Simulation summary

r2SCAN ΔSCF gives an O atom (neighbours In at 2.09 Å (which has 5 O), In at 2.15 Å (6 O), In at 2.15 Å (6 O); 3.99 Å from the defect) at interstitial H (charge -1; as H on metal; nearest metals Ga at 1.6 Å, Ga at 2.9 Å, In at 2.9 Å, In at 3.0 Å and Ga at 3.2 Å) in a-InGaO (In:Ga = 3:1) (remark: not checked against measurements; a learned potential made the glass; usually not the lowest form at this charge; without the cell's charged background, about 0.2 eV higher per unit of positive charge) an E_B(O 1s) − ⟨E_B(O 1s, defect-free film)⟩ of -0.48 eV.
RPBE ΔSCF on r2SCAN+rVV10 geometries gives an O atom (bonded to Mo, and to Ta of the surface) of intact adsorbed MoOCl4 on bare, distorted (100) surface of cubic TaN (at a coverage of 0.65/nm²) (remark: not checked against measurements; the thin slab distorts; the surface is metastable, as it has a lower form; partly dissociated, with a bond stretched by over 18%; the slab is probably too thin, so it may be 0.4 eV off; at best metastable, as a reacted form is lower) an O 1s BE shift (after adding the work function of the surface without adsorbates, reference: O attached to Mo in MoOCl4 vapor) of -5.94 eV.
PBEsol ΔSCF on r2SCAN+rVV10 geometries predicts that an O atom (in C6H15O3Si; bonded to C and Si) of reacted Si(OEt)4 (split into C6H15O3Si (on Hf and O) and C2H5O (on Hf)) on clean m-HfO2(001) (at a coverage of 0.95/nm²) (remark: not checked against measurements; the surface is metastable, as it has a lower form; other products may be lower) has an O 1s core-level shift relative to O bonded to C and Si in gas-phase TEOS of 1.02 eV.
r2SCAN ΔSCF on r2SCAN+rVV10 geometries predicts that a surface O atom (bonded to 2 Al, and to Al of the adsorbate; accepting an H bond from O; level with the adsorbate-free surface's top heavy atom) beside the adsorbed product of the step O-H* + AlMe3 → O-AlMe2* + CH4 on hydroxyl-covered (0001) face of alpha-Al2O3 bearing 15.3 bridged OH groups per square nanometre (at a coverage of 0.73/nm²) (remark: its lab check passed, but had no case like this; the product may have lower forms) has an O 1s chemical shift referenced to the substrate's own O 1s line of -0.11 eV and an initial-state O 1s chemical shift referenced to the substrate signal of -0.41 eV.
r2SCAN ΔSCF gives an O atom (neighbours Ga at 1.86 Å (which has 3 O), Ga at 1.87 Å (4 O), Ga at 2.18 Å (4 O); 2.77 Å from the defect) at an O vacancy with one H 2.4 Å away (charge -1; as H on metal; the missing O was bonded to 2 Ga and 1 Zn; the metals nearest to the vacant site are Ga at 1.5 Å, Zn at 1.7 Å, Ga at 2.1 Å, Ga at 2.6 Å and Ga at 2.9 Å) in a-GaZnO (Ga:Zn = 5:1) (remark: not checked against measurements; a learned potential made the glass; metals trap two of the electrons; without the cell's charged background, about 0.2 eV higher per unit of positive charge) an E_B(O 1s) − ⟨E_B(O 1s, defect-free film)⟩ of -0.53 eV.
HSE06 ΔSCF on r2SCAN geometries gives the O_N–Si_B complex in cubic BN (charge 0, atom: O with 2 B at 1.44 Å and 1 Si at 1.68 Å, part of the defect) (remark: such values missed their lab check) an O 1s binding energy minus that of oxygen substituting for nitrogen in charge state +1 of -2.38 eV.
LAK ΔSCF on r2SCAN geometries predicts that an O atom (bonded to 1 Si at 1.68 Å and 2 Hf at 2.06 to 2.17 Å; bonded to the added Si; 3.9 Å into the monoclinic HfO2(010) from the electrode's outer plane) at Si on Hf's site (3.2 Å into the monoclinic HfO2(010) from the electrode's outer plane) in a stack of monoclinic HfO2(010) between Pt(111) electrodes (remark: atoms' shifts narrowly missed their lab check; one small model of the interface; atoms move off their sites) has an O 1s core-level shift relative to the same atom in the defect-free structure of 1.07 eV.
PBEsol ΔSCF on HSE06 geometries gives an O atom (bonded to 2 Si at 1.63 Å with an angle of 129°; 2.8 Å from the defect's centre; 2.1 Å into the amorphous SiO2 from the interface) at an O dangling bond (backed by one Si) with added OH (charge 0; 3.0 Å into the amorphous SiO2 from the interface) in a stack of SiO2-on-silicon system with (001) substrate orientation (remark: atoms' shifts narrowly missed their lab check; one small model of the interface) an O 1s core-level shift relative to the same atom in the defect-free structure of -0.22 eV, an O 1s binding-energy shift excluding final-state screening, vs. the same atom with no defect of -0.26 eV and a final-state contribution to the O 1s core-level shift relative to the same atom without the defect of 0.04 eV.
HSE06 ΔSCF gives an O atom (bonded to 2 Hf at 1.90 to 1.99 Å with an angle of 116°; 3.6 Å from the defect's centre; 0.2 Å into the monoclinic HfO2 from the interface) at Y on Hf's site (charge -1; 0.9 Å into the monoclinic HfO2 from the interface) in a stack of monoclinic HfO2(001) film on an amorphous SiO2 substrate (remark: atoms' shifts narrowly missed their lab check; one small model of the interface) an O 1s core-level shift relative to the same atom in the defect-free structure of -0.54 eV.
PBEsol ΔSCF on r2SCAN+rVV10 geometries gives an O atom (in C4H10BO2; bonded to B and C; one of 2 alike) of the adsorbed product of the step O-H* + B(OEt)3 → O-B(OEt)2* + EtOH on α-cristobalite SiO2 (101) with silanol number α_OH = 4.9 nm⁻² (single silanols) (at a coverage of 0.61/nm²) (remark: not checked against measurements; the product may have lower forms) a core-level O 1s binding-energy shift (relative to O bonded to B and C in gaseous B(OEt)3) of 0.06 eV.
r2SCAN ΔSCF on HSE06 geometries gives an O atom (bonded to 2 Si at 1.63 to 1.64 Å with an angle of 119°; 3.6 Å from the defect's centre; 0.9 Å into the amorphous SiO2 from the interface at the Si face (0001) of 4H-SiC) at interstitial H (charge -1; 3.1 Å into the amorphous SiO2 from the interface at the Si face (0001) of 4H-SiC) in a stack of nitrided SiO2 on the polar faces of 4H-SiC (remark: atoms' shifts narrowly missed their lab check; one small model of the interface) an O 1s core-level shift relative to the same atom in the defect-free structure of -0.41 eV.
r2SCAN ΔSCF on HSE06 geometries predicts that an O atom (bonded to 3 In at 2.04 to 2.30 Å; 3.7 Å from the defect's centre; 4.1 Å into the amorphous In2O3 from the interface) at an O vacancy with 2 N in place of 2 O beside it (charge +3; spin moment 1 μB; 1.0 Å into the amorphous In2O3 from the interface) in a stack of amorphous In2O3 capped with amorphous HfO2 (remark: atoms' shifts narrowly missed their lab check; one small model of the interface; the mean of any spin-split line; includes a wider rearrangement of the stack; an unsure alignment; atoms move off their sites; the defect has rebonded away from its first site) has an O 1s core-level shift relative to the same atom in the defect-free structure of 0.31 eV.
HSE06 ΔSCF on r2SCAN geometries gives an O atom (neighbours Zn at 1.95 Å (which has 4 O), Zn at 1.97 Å (4 O), Zn at 2.00 Å (4 O), Zn at 2.14 Å (4 O)) in a-GaZnO (Ga:Zn = 1:5) (quenched sample no. 5, free of defects) (remark: not checked against measurements; a learned potential made the glass) an E_B(O 1s) − ⟨E_B(O 1s, defect-free film)⟩ of -0.20 eV.
HSE06 ΔSCF on r2SCAN+rVV10 geometries predicts that an O atom (in AlClHO; bonded to H and Al; accepting an H bond from O) of the adsorbed product of the step O-AlCl2* + H2O → O-AlCl(OH)* + HCl (earlier: AlCl3 monomer binds at O-H and loses Cl as HCl) on hydroxylated h-La2O3(0001) with 10.0 OH nm⁻² (at a coverage of 0.83/nm²) (remark: its lab check passed, but had no case like this; one of several forms of this termination; the surface is metastable, as it has a lower form; the substrate's O line converged slowly; the product may have lower forms; a little less sure, as it converged slowly) has an O 1s chemical shift referenced to the substrate's own O 1s line of 3.58 eV.
LAK ΔSCF on r2SCAN geometries predicts that an O atom (of a hydroxyl; neighbours Ga at 1.88 Å (which has 5 O), Zn at 1.96 Å (4 O); H at 1.002 Å; 1.0 Å from the defect) at interstitial H (charge +1; as a hydroxyl; nearest metals Zn at 2.3 Å, Ga at 2.3 Å, Zn at 2.8 Å, Ga at 2.9 Å and Ga at 3.0 Å) in amorphous In-Ga-Zn-O (In:Ga:Zn = 1:3:2) (remark: a learned potential made the glass; includes a lasting rearrangement of the glass; without the cell's charged background, about 0.2 eV higher per unit of positive charge) has an E_B(O 1s) − ⟨E_B(O 1s, defect-free film)⟩ of 1.22 eV.
PBEsol ΔSCF on r2SCAN+rVV10 geometries gives an O atom (bonded to C and Hf, and to Ti of the surface; one of 3 alike) of intact adsorbed Hf(OMe)4 on hydroxylated anatase TiO2(001), with 4.7 terminal OH per nm² (coverage 0.78 per nm²) (remark: not checked against measurements; the real surface's full reconstruction is left out) a binding-energy shift ΔE_b of the O 1s photoemission peak, with O attached to C and Hf in gaseous hafnium(IV) methoxide as the reference of 0.25 eV.
r2SCAN ΔSCF gives an O atom (neighbours Ga at 1.91 Å (which has 4 O), Zn at 1.98 Å (4 O), In at 2.12 Å (6 O), In at 2.24 Å (5 O)) in amorphous In-Ga-Zn-O (In:Ga:Zn = 1:4:1) (quenched sample no. 7, free of defects) (remark: not checked against measurements; a learned potential made the glass) an E_B(O 1s) − ⟨E_B(O 1s, defect-free film)⟩ of 0.41 eV.
r2SCAN ΔSCF predicts that an O atom (neighbours Zn at 1.93 Å (which has 4 O), Zn at 1.96 Å (4 O), Zn at 2.00 Å (4 O), In at 2.15 Å (5 O)) in a-InZnO (In:Zn = 1:5) (quenched sample no. 3, free of defects) (remark: not checked against measurements; a learned potential made the glass) has an E_B(O 1s) − ⟨E_B(O 1s, defect-free film)⟩ of -0.07 eV.
r2SCAN ΔSCF predicts that the O atom (of those within 4 Å) whose 1s level changes most at an O vacancy holding one H (charge +1) in amorphous In-Ga-Zn-O (In:Ga:Zn = 4:1:1) (remark: not checked against measurements; a learned potential made the glass; without the cell's charged background, about 0.2 eV higher per unit of positive charge; some sites include a lasting rearrangement of the glass) has an O 1s core-level shift (CLS) averaged over 21 sites and referenced to the mean O binding energy in the defect-free film of 0.39 eV, a XPS binding-energy shift of O 1s from the oxygen average in the defect-free film (lowest value among 21 sites) of -0.48 eV, an O 1s core-level binding energy shift relative to the O average in the defect-free film (maximum over 21 sites) of 1.20 eV, a mean O 1s binding-energy shift of the 4 sites coordinated by 2 In and 1 Ga, referenced to the mean for O in the defect-free film of 0.36 eV, an O 1s XPS binding-energy shift from the element's average in the defect-free film (mean over the 3 sites 3-fold coordinated by In) of -0.01 eV and a mean O 1s binding-energy shift of the 3 sites coordinated by 3 In and 1 Zn, referenced to the mean for O in the defect-free film of 0.43 eV.
r2SCAN ΔSCF gives the O atom (of those within 4 Å) whose 1s level changes most at an O vacancy (charge 0) in a-GaZnO (Ga:Zn = 1:2) (remark: not checked against measurements; a learned potential made the glass; some sites include a lasting rearrangement of the glass) a mean O 1s binding-energy shift of the 5 sites coordinated by 1 Ga and 3 Zn, referenced to the mean for O in the defect-free film of -0.23 eV and an O 1s XPS binding-energy shift from the element's average in the defect-free film (mean over the 8 sites 4-fold coordinated by Zn) of -0.48 eV.
HSE06 ΔSCF gives an O atom (bonded to 3 Al at 1.78 to 1.89 Å; 3.0 Å from the defect's centre; 3.1 Å into the amorphous Al2O3 from the interface) at an O vacancy with added 2 H (charge 0; 1.3 Å into the amorphous Al2O3 from the interface) in a stack of amorphous SiO2 capped with amorphous Al2O3 (remark: atoms' shifts narrowly missed their lab check; one small model of the interface) an O 1s core-level shift relative to the same atom in the defect-free structure of 0.01 eV.
r2SCAN ΔSCF on HSE06 geometries predicts that an O atom (bonded to 2 Ga at 1.86 to 1.93 Å and 1 Hf at 2.09 Å; 2.9 Å from the defect's centre; 0.7 Å into the amorphous InGa3Zn2O8 from the interface) at a Ga vacancy with added 2 H (charge -1; 2.9 Å into the amorphous InGa3Zn2O8 from the interface) in a stack of amorphous InGa3Zn2O8 capped with amorphous HfO2 (remark: atoms' shifts narrowly missed their lab check; one small model of the interface; includes a wider rearrangement of the stack) has an O 1s core-level shift relative to the same atom in the defect-free structure of 0.68 eV.
r2SCAN ΔSCF on HSE06 geometries gives an O atom (bonded to 2 Zn at 2.06 to 2.20 Å, 1 In at 2.14 Å and 1 Hf at 2.16 Å; 3.1 Å from the defect's centre; 1.0 Å into the amorphous InGaZn4O7 from the interface) at an O vacancy (charge +2; 0.6 Å into the amorphous InGaZn4O7 from the interface) in a stack of amorphous HfO2 on amorphous InGaZn4O7 (remark: atoms' shifts narrowly missed their lab check; one small model of the interface; includes a wider rearrangement of the stack) an O 1s chemical shift from the average binding energy in the bulk-like region of the amorphous InGaZn4O7 in the absence of the defect of -0.45 eV.
HSE06 ΔSCF on r2SCAN geometries predicts that the La_Zr–Ta_Hf complex in HfZrO4 (space group Pc) (polar orthorhombic phase, Hf and Zr in alternate (001) planes, charge 0, atom: O with 1 Ta at 1.93 Å, 1 Hf at 2.24 Å and 1 Zr at 2.28 Å, 1.9 Å from the defect) (remark: such values missed their lab check) has an O 1s core-level shift relative to the same site in the perfect crystal of 0.43 eV and an O 1s XPS chemical shift vs. the mean of all oxygen sites in the defect-free crystal of 0.19 eV.